[GGA-PBEsol] tetragonal TiAg2Al(110) surface (No. 123), thickness t = 6.3 Å: spin polarization near EF = 1.62 %, maximum local spin moment = 0.499 μB
[GGA-PBEsol] hexagonal HfB2, Cr_{Hf}, 1 out of 8: spin polarization near EF = 37.88 %
[GGA-PBEsol] tetragonal Fe3O4 (No. 141), Si_{Fe} (4-fold site), 1 out of 12: spin polarization near EF = -40.30 %, total magnetic moment per cell = 41.78 μB, maximum local spin moment = 3.743 μB
[GGA-PBEsol] D019 Ni3In, Rh_{In}, 1 out of 6 (remark: doubtful: the average over energy may be far from the value at the Fermi level itself, and can even change the other way): spin polarization near EF = -15.54 %
[rVV10] Sb2CrS6 (P-1), Se substituting for S (next to 1 Cr and 2 Sb), 1 in 24 (remark: doubtful: the average over energy may be far from the value at the Fermi level itself, and can even change the other way): spin polarization near EF = -7.91 %
[GGA-PBEsol] Mo3Cr (Pm-3n), Mn substituting for Cr, 1 in 8 (remark: doubtful): spin polarization near EF = 1.79 %
[r²SCAN] cubic USn3(111) surface (No. 221), thickness t = 7.9 Å (remark: not the ground state): spin polarization near EF = -5.36 %, maximum local spin moment = 2.487 μB
[HSE06] tetragonal MnAu3(100) surface (No. 139), thickness t = 8.0 Å: spin polarization near EF = -32.44 %, maximum local spin moment = 4.637 μB